Ti2SiC MAX phase | r2SCAN | average volume per atom: 12.9 A^3/atom